Computed values

According to DFT (r2SCAN), Sr5NiPd2Zn2 [Pnma] has a net magnetic moment μ of 0.00 μB/atom.
At the DFT-PBEsol level, TaMo2Ga [P4/nmm] shows a net magnetic moment μ of 0.00 μB/atom.
At the r²SCAN+rVV10 level, Cs<sub>2</sub>HfI<sub>4</sub>Br<sub>2</sub> [Imm2, orthorhombic] shows a net magnetic moment μ of 0.00 μB/atom.
According to r²SCAN+rVV10, CaSiTe<sub>3</sub> [R-3, rhombohedral] has a net magnetic moment μ of 0.00 μB/atom.
According to r²SCAN+rVV10, Zr2GaN [P63/mmc] has a net magnetic moment μ of 0.00 μB/atom.
At the DFT (r2SCAN) level, LiMg<sub>4</sub>RhF<sub>12</sub> [Cmm2, orthorhombic] shows a net magnetic moment μ of 0.00 μB/atom.
According to r²SCAN+rVV10, Te [Pnnm] has a net magnetic moment μ of 0.00 μB/atom.
According to r²SCAN+rVV10, Ga<sub>4</sub>Ge<sub>9</sub>P<sub>10</sub>Te<sub>3</sub> [Pm-3, cubic] has a net magnetic moment μ of 0.00 μB/atom.
At the r²SCAN+rVV10 level, alpha-SrSiO<sub>3</sub> [C2/c, monoclinic] shows a net magnetic moment μ of 0.00 μB/atom.
At the r²SCAN+U level, wurtzite CoO [P6<sub>3</sub>mc, hexagonal] shows a net magnetic moment μ of 0.00 μB/atom.
At the DFT (r2SCAN) level, Sr<sub>2</sub>HfO<sub>4</sub> [P4<sub>2</sub>/ncm, tetragonal] shows a net magnetic moment μ of 0.00 μB/atom.
According to HSEsol, RbPb<sub>26</sub>Se<sub>26</sub>F [Cm, monoclinic] has a net magnetic moment μ of 0.00 μB/atom.